Calculated properties

* YAG (YAG), interstitial Ni (Ni_i): r2SCAN (remark: this charge state isn't settled) r_min(Ni–O), charge state q = +3 1.82 angstrom